NbMoSe4 in Cm
functional: optB88-vdW
remark: doubtful
density of states N(E) averaged over approximately EF ± 0.4 eV: 0.515 states/eV per atom

PdRu in R-3m, superlattice, 2/2 stacking
functional: PBE
density of states N(E) averaged over approximately EF ± 0.4 eV: 1.090 states/eV per atom
orientationally averaged unscreened plasma frequency: 6.741 eV
ab-plane unscreened plasma frequency: 7.522 eV
intraband plasma frequency ωp (E ∥ c): 4.812 eV
ρ0λ averaged over transport directions: 6.017 10⁻¹⁶ Ω m²
resistivity–mean free path product in the basal plane: 4.761 10⁻¹⁶ Ω m²

AgCoCu2 in I4/mmm
functional: PBEsol
remark: not the ground state
density of states N(E) averaged over approximately EF ± 0.4 eV: 1.031 states/eV per atom
degree of spin polarisation around EF: -72.12 %
maximum site-projected spin moment: 1.474 Bohr magnetons

PdPtAu2 in P-6m2, 4 + 4 superlattice
functional: AM05
density of states N(E) averaged over approximately EF ± 0.4 eV: 0.613 states/eV per atom

diamond-cubic Ge in Fd-3m
functional: PW91
density of states N(E) averaged over approximately EF ± 0.4 eV: 0.036 states/eV per atom

Cu3Ir4Ni in P2
functional: r2SCAN
density of states N(E) averaged over approximately EF ± 0.4 eV: 1.054 states/eV per atom

AlW2 in Fmmm
functional: r2SCAN+rVV10
density of states N(E) averaged over approximately EF ± 0.4 eV: 0.472 states/eV per atom

CoNiAl2 in P4/mmm
functional: TPSS
density of states N(E) averaged over approximately EF ± 0.4 eV: 0.424 states/eV per atom
degree of spin polarisation around EF: 3.62 %
maximum site-projected spin moment: 0.724 Bohr magnetons

AgLi2Sb in Fm-3m
functional: PBEsol
remark: doubtful: the cell's symmetry or starting geometry may have kept it from a lower structure
density of states N(E) averaged over approximately EF ± 0.4 eV: 0.243 states/eV per atom

NbMoSe2S2 in Cm, 1 + 1 superlattice
functional: LDA
remark: doubtful
density of states N(E) averaged over approximately EF ± 0.4 eV: 0.453 states/eV per atom

CaCdAsH in P4/mmm, 1 + 1 superlattice
functional: LDA (VWN)
density of states N(E) averaged over approximately EF ± 0.4 eV: 0.137 states/eV per atom

SSeTlYb in R3m
functional: PBEsol
density of states N(E) averaged over approximately EF ± 0.4 eV: 1.315 states/eV per atom

CaO6ReScSr in R-3m, superlattice, 2/2 stacking
functional: PBEsol
density of states N(E) averaged over approximately EF ± 0.4 eV: 0.395 states/eV per atom

CoFeNiPd in Pmmm
functional: revTPSS
density of states N(E) averaged over approximately EF ± 0.4 eV: 0.646 states/eV per atom
degree of spin polarisation around EF: -52.06 %
maximum site-projected spin moment: 2.913 Bohr magnetons

HfTaCN in R3m
functional: RPBE
density of states N(E) averaged over approximately EF ± 0.4 eV: 0.299 states/eV per atom

Bi2DyLuPt2 in P-4m2, superlattice, 1/1 stacking
functional: r2SCAN
density of states N(E) averaged over approximately EF ± 0.4 eV: 0.502 states/eV per atom
degree of spin polarisation around EF: -65.69 %
maximum site-projected spin moment: 4.705 Bohr magnetons

ordered Zr0.5Ti0.5Si in Pmc2_1, superlattice, 4/4 stacking
functional: PBEsol
remark: doubtful: the average over energy may be far from the value at the Fermi level itself, and can even change the other way
density of states N(E) averaged over approximately EF ± 0.4 eV: 0.379 states/eV per atom

TiCrN2 in P4/mmm, 1 + 1 superlattice
functional: r2SCAN
density of states N(E) averaged over approximately EF ± 0.4 eV: 0.304 states/eV per atom
degree of spin polarisation around EF: -16.92 %
maximum site-projected spin moment: 2.674 Bohr magnetons

ScTaRuFe in P4mm
functional: PBE
density of states N(E) averaged over approximately EF ± 0.4 eV: 0.434 states/eV per atom

GeSiW in Cmcm
functional: PBEsol
density of states N(E) averaged over approximately EF ± 0.4 eV: 0.189 states/eV per atom

A15 V3Si in Pm-3n
functional: rSCAN
remark: doubtful
density of states N(E) averaged over approximately EF ± 0.4 eV: 1.098 states/eV per atom

C2SiTa in I-42d
functional: PBEsol
density of states N(E) averaged over approximately EF ± 0.4 eV: 0.465 states/eV per atom

SSeTe2Zn4 in P4mm
functional: r2SCAN+D4
density of states N(E) averaged over approximately EF ± 0.4 eV: 0.174 states/eV per atom

CGeSi2 in Pmn2_1
functional: PBEsol
density of states N(E) averaged over approximately EF ± 0.4 eV: 0.052 states/eV per atom

ordered NiSe0.5S0.5 in P-6m2, superlattice, 1/1 stacking
functional: r2SCAN+rVV10
density of states N(E) averaged over approximately EF ± 0.4 eV: 0.704 states/eV per atom

Ge4LaPd4Sr in P4/mmm, superlattice, 1/1 stacking
functional: PBE
density of states N(E) averaged over approximately EF ± 0.4 eV: 0.605 states/eV per atom

ThPSe in P4/nmm
functional: PBEsol
remark: doubtful: the cells may differ in a second way, such as a distortion that only some of them made, so their differences needn't come from the stated change
density of states N(E) averaged over approximately EF ± 0.4 eV: 0.316 states/eV per atom

ZrNbCN in P4/nmm, 2 + 2 superlattice
functional: PBE
density of states N(E) averaged over approximately EF ± 0.4 eV: 0.354 states/eV per atom

TiWC in P3m1
functional: LDA
density of states N(E) averaged over approximately EF ± 0.4 eV: 0.478 states/eV per atom

FeMnNi in I4mm
functional: r2SCAN
density of states N(E) averaged over approximately EF ± 0.4 eV: 0.787 states/eV per atom
degree of spin polarisation around EF: -9.92 %
maximum site-projected spin moment: 3.121 Bohr magnetons

AlNiRuTi in P4mm
functional: WC
density of states N(E) averaged over approximately EF ± 0.4 eV: 0.460 states/eV per atom

ordered Hf0.5Ti0.5Ge in Amm2
functional: vdW-DF2
remark: doubtful: this method may have relaxed the cell to another structure than the given one
density of states N(E) averaged over approximately EF ± 0.4 eV: 0.545 states/eV per atom